DFT results

Compound, Functional, Undoped carriers of each sign (300 K) [per cm³]
antiperovskite Sm3TlC, HSE06, 5.8e+19